[r²SCAN] InSnZn [F-43m, cubic], substitutional Li impurity at the Zn site, 1 out of 8: energy of substitution = -0.77 eV
[r²SCAN] GeLa2Ru2Si [P4mm, tetragonal], neutral Ge antisite on the Si site, supercell size: 24 atoms: density of states N(E) averaged over approximately E_F ± 0.4 eV = 0.657 states/eV per atom
[PET-MAD-S 1.6 (machine-learned potential)] AlAs3Ga5N3 [P31m, trigonal] (remark: without LO-TO splitting): top zone-centre optical mode = 576 1/cm
[r²SCAN] IO5Sr2 (100) [C2, monoclinic], t_film = 13.6 Å: ⟨d_NN⟩ = 2.036 angstrom, extent of the slab's atomic coordinates along the surface normal = 12.43 angstrom, minimum distance between any two atoms = 1.836 angstrom
[HSE03] AgAu3In8 [P422, tetragonal] (remark: doubtful): density of states N(E) averaged over approximately E_F ± 0.4 eV = 0.309 states/eV per atom
[r²SCAN] InNTi3 [R-3m, rhombohedral], substitutional Cd impurity at the Ti site, 1 out of 21: a-axis lattice constant = 6.010 angstrom, c-axis lattice parameter = 7.293 angstrom, mean dopant–neighbour distance over the 2 closest atoms = 2.355 angstrom, lattice volume change on a per-atom basis = 1.421 %
[optB86b-vdW] GaGeSbSe [P3m1, trigonal], freestanding sheet, N = 2 layers: cleavage energy E_cl = 0.36 J/m^2
[MACE-MPA-0 (machine-learned potential)] Ge3Sn [R-3m, rhombohedral], substitutional Al impurity at the Sn site, 1 out of 8: energy of substitution = -0.07 eV
[r2SCAN+rVV10] LiNaTe (100) [P4/nmm, tetragonal], t_film = 6.7 Å: theoretical E_g (direct) = 2.154 eV
[HSE06] Al3CoCu2Hf2Zr (010) [Amm2, orthorhombic], t_film = 5.6 Å (remark: doubtful: it includes the strain energy of another functional's geometry): surface energy = 2.14 J/m^2
[r²SCAN] MoN2 (molybdenum dinitride) [P-6m2, hexagonal], (11-20) slab, t_film = 5.8 Å: E_vac − E_F = 3.32 eV
[r²SCAN] S3SnZr (010) [Pnma, orthorhombic], t_film = 7.4 Å: electron affinity (EA) = 4.38 eV
[GGA-PBEsol] BaMgBiH [P3m1]: heat of formation = -0.68 eV atom⁻¹
[r²SCAN] double perovskite lanthanum cobalt manganese oxide (010) [P21/c, monoclinic], t_film = 8.1 Å: ionization potential (IP) = 4.84 eV
[N12] LuNbO4 (lutetium orthoniobate) [C2/m, monoclinic], (110) slab, t_film = 11.3 Å: electron affinity (EA) = 2.66 eV
[HSE06] Al3Ru [P42/mnm, tetragonal]: theoretical bandgap = 0.50 eV
[r2SCAN+SOC] Ge5Mo3Si3V [Pm, monoclinic], substitutional Sb impurity at the Ge site (site 1 of 5), 1 out of 10: density of states N(E) averaged over approximately E_F ± 0.4 eV = 0.199 states/eV per atom
[r²SCAN] Cd2ORb2Se2 [C2/m, monoclinic], neutral vacant Cd site, supercell size: 28 atoms: displacement d_max of the most displaced host atom = 0.270 angstrom
[r²SCAN] Al3AsSb2 (100) [I-4m2, tetragonal], t_film = 10.6 Å: ionization potential (IP) = 5.11 eV
[HISS] Cu4Ge2Mn3 [P-62m, hexagonal]: magnetization M = 1.32 μ_B/atom
[HSE06] Al5In (110) [P4/mmm, tetragonal], t_film = 4.2 Å: E_vac − E_F = 4.33 eV
[SevenNet-0 (machine-learned potential)] Ag2Al7CaSr2 [C2/m, monoclinic], neutral native Sr interstitial, vs. pure elements, 36 atoms/cell: ΔE_f = 2.85 eV
[r²SCAN] Ge7Si9 [Cm]: a-axis lattice constant = 6.780 angstrom, cell parameter along the b axis = 3.914 angstrom, c-axis lattice parameter = 25.65 angstrom
[LDA] Co3IrTi2 [Pmn21, orthorhombic]: density of states N(E) averaged over approximately E_F ± 0.4 eV = 0.997 states/eV per atom